{"formula": "Mo9Ta2Ti", "sg": "Immm", "xc": "DFT-r2SCAN", "formation energy [eV per atom]": -0.1}
{"formula": "TaTi2W2", "sg": "I4/mmm", "xc": "DFT-r2SCAN", "formation energy [eV per atom]": 0.0}
{"formula": "WAgGa2", "sg": "P4/mmm", "xc": "DFT-HSE06", "formation energy [eV per atom]": 0.2}
{"formula": "CdZn7S6Se2", "sg": "P3m1", "xc": "DFT-HSE06", "remark": "doubtful: it includes the strain energy of another functional's geometry", "formation energy [eV per atom]": -0.9}
{"formula": "ordered Ti3RuZn1.5Cd0.5", "sg": "I4mm", "xc": "r2SCAN-L", "remark": "doubtful: it includes the strain energy of another functional's geometry", "formation energy [eV per atom]": -0.3}
{"formula": "Ga2Rh", "sg": "I4/mcm", "xc": "DFT-HSE06", "remark": "doubtful", "formation energy [eV per atom]": -0.6}
{"formula": "ordered CoIrSb2Te0.5Se1.5", "sg": "P1", "xc": "DFT-r2SCAN", "formation energy [eV per atom]": -0.4}
{"formula": "InPt2Sn", "sg": "P4/mmm", "xc": "DFT-r2SCAN", "formation energy [eV per atom]": -0.3}